First-principles data

Q: What does r2SCAN+rVV10 give for monoclinic Pb$_{2}$AgIBr$_{4}$ (space group C2/m)?
A: The calculated least direct gap with spin-orbit coupling is 2.11 eV.

Q: What does r2SCAN+rVV10 give for CaBi2O4 (space group C2/m)?
A: The electrons per atom (filled shells, Bi 6s) is 1.7, the band centre from the valence band top (filled shells, Bi 6s) is -8.27 eV, the electrons per atom (filled shells, Bi 6p) is 1.5, the band centre from the valence band top (filled shells, Bi 6p) is -3.23 eV, the electrons per atom (filled shells, O 2p) is 5.1 and the band centre from the valence band top (filled shells, O 2p) is -2.09 eV.

Task: estimate the r2SCAN meta-GGA result for rhombohedral Sc$_{3}$MgY$_{3}$S$_{8}$ (space group R-3m).
Answer: nearest neighbours (Mg–S) 2.61 Å, nearest neighbours (Sc–S) 2.62 Å and nearest neighbours (Y–S) 2.73 Å

Task: estimate the r2SCAN+rVV10 result for triclinic C$_{15}$H$_{10}$ClFO$_{2}$S (space group P-1).
Answer: electron density of states mass 7.6 m_e, effective density of conduction states at 300 K 5.2e+20 per cm³, distance to the next conduction band 0.04 eV, hole mass 3.6 m_e, hole density of states mass 3.2 m_e and effective density of valence states at 300 K 1.5e+20 per cm³

Task: estimate the r2SCAN+rVV10 result for triclinic C$_{15}$H$_{9}$BrCl$_{2}$O (space group P-1).
Answer: electrons per atom (filled shells, Br 4p) 5.0, band centre from the valence band top (filled shells, Br 4p) -2.23 eV, electrons per atom (filled shells, Cl 3p) 5.0 and band centre from the valence band top (filled shells, Cl 3p) -3.18 eV

Q: What does r2SCAN+rVV10 give for orthorhombic Bi$_{2}$Ca$_{5}$Sb$_{2}$ (space group Cmce)?
A: The states at the Fermi level per eV per atom of its element (Ca 3d) is 0.14, the states at the Fermi level per eV per atom of its element (Bi 6s) is 0.003, the states at the Fermi level per eV per atom of its element (Bi 6p) is 0.11, the states at the Fermi level per eV per atom of its element (Sb 5s) is 0.050 and the states at the Fermi level per eV per atom of its element (Sb 5p) is 0.38.

Q: What does r2SCAN meta-GGA give for trigonal ZnNi$_{6}$Zr$_{2}$ (space group P-3m1)?
A: The field gradient Vzz (Zr) is 0.95 ×10²¹ V/m², the field gradient's asymmetry (Zr) is 0.00, the quadrupole coupling size (Zr) is 4.04 MHz, the highest NQR line (Zr) is 1.21 MHz, the field gradient Vzz (Ni) is 3.16 ×10²¹ V/m² and the field gradient's asymmetry (Ni) is 0.59.

Task: estimate the r2SCAN meta-GGA result for tetragonal Al$_{2}$GaPtBa$_{2}$ (space group P4mm).
Answer: plasma frequency 3.66 eV, rms Fermi velocity 5.98 ×10⁵ m/s, resistivity times mean free path 22.6 ×10⁻¹⁶ Ω m², lowest plasma frequency 1.47 eV, highest plasma frequency 4.36 eV and resistivity times mean free path along best axis 16.1 ×10⁻¹⁶ Ω m²

Q: What does r2SCAN+U+rVV10 give for monoclinic FeNaCl$_{3}$ (space group P2$_{1}$/m)?
A: The electron mass (along b) is 6.3 m_e and the electron mass (along a) is 36 m_e.

Q: What does r2SCAN+rVV10 give for tetragonal BiBaS$_{2}$F (space group P4/nmm)?
A: The electron effective mass is 0.22 m_e.

Q: What does r2SCAN meta-GGA give for TlCu2MnS4 (space group I-42m)?
A: The resistivity times mean free path along worst axis is 36.3 ×10⁻¹⁶ Ω m² and the spin polarisation of current is 100 %.

Task: estimate the r2SCAN+rVV10 result for rhombohedral In$_{2}$MgS$_{4}$ (space group R-3m).
Answer: hole mass (in the ab plane) 2.0 m_e

Task: estimate the r2SCAN meta-GGA result for hexagonal Ga$_{3}$FeSc$_{8}$ (space group P6$_{3}$mc).
Answer: nearest neighbours (Sc–Fe) 2.51 Å and nearest neighbours (Sc–Ga) 2.76 Å

Task: estimate the r2SCAN meta-GGA result for tetragonal PtNi$_{3}$Ca$_{2}$P$_{4}$ (space group P-4m2).
Answer: interband ε2 (3 eV) 9.0 and interband ε2 (5 eV) 7.9

Q: What does r2SCAN meta-GGA give for triclinic Al$_{5}$Ag$_{6}$ (space group P-1)?
A: The permittivity at 633 nm (ε1) is -19 and the permittivity at 633 nm (ε2) is 19.

Q: What does r2SCAN+rVV10 give for tetragonal PdFr$_{2}$I$_{2}$Cl$_{4}$ (space group I4/mmm)?
A: The mean Bader charge (Fr) is 0.87 e, the mean Bader charge (Pd) is 0.69 e, the mean Bader charge (I) is -0.09 e and the mean Bader charge (Cl) is -0.56 e.

Task: estimate the r2SCAN meta-GGA result for monoclinic Os$_{2}$Lu$_{2}$Si$_{2}$C (space group C2/m).
Answer: reflectance (450 nm) 45 %, reflectance (550 nm) 41 %, reflectance (633 nm) 45 % and reflectance (650 nm) 46 %

Task: estimate the r2SCAN meta-GGA result for cubic Au$_{2}$CuMg (space group Fm-3m).
Answer: electrons per atom (filled shells, Cu 3d) 9.8, band centre from the Fermi level (filled shells, Cu 3d) -2.52 eV, electrons per atom (filled shells, Au 5d) 9.8 and band centre from the Fermi level (filled shells, Au 5d) -4.95 eV

Q: What does GW (G₀W₀@r2SCAN) give for tetragonal VNbCu$_{6}$Se$_{8}$ (space group P-42m)?
A: The calculated band gap is 1.64 eV.

Task: estimate the r2SCAN meta-GGA result for rhombohedral In$_{4}$AgRh$_{3}$ (space group R-3m).
Answer: states at the Fermi level 0.32 per eV per atom

Task: estimate the r2SCAN+rVV10 result for trigonal GaSF (space group P3m1).
Answer: nearest neighbours (Ga–F) 1.76 Å and nearest neighbours (Ga–S) 2.29 Å

Task: estimate the r2SCAN meta-GGA result for tetragonal RhRuTaGe (space group I-4m2).
Answer: mean Bader charge (Ta) 1.44 e, mean Bader charge (Ru) -0.65 e, mean Bader charge (Rh) -0.73 e and mean Bader charge (Ge) -0.06 e

Task: estimate the r2SCAN meta-GGA result for tetragonal NiCoBaAs$_{2}$ (space group I-4m2).
Answer: elastic constant (C11) 143 GPa, elastic constant (C12) 19.5 GPa, elastic constant (C13) 59.6 GPa, elastic constant (C33) 92.8 GPa, elastic constant (C44) 45.2 GPa and elastic constant (C66) 36.6 GPa

Q: What does r2SCAN meta-GGA give for monoclinic Li$_{2}$P$_{2}$Se$_{6}$ (space group C2/m)?
A: The nearest neighbours (P–Se) is 2.14 Å and the nearest neighbours (Li–Se) is 2.70 Å.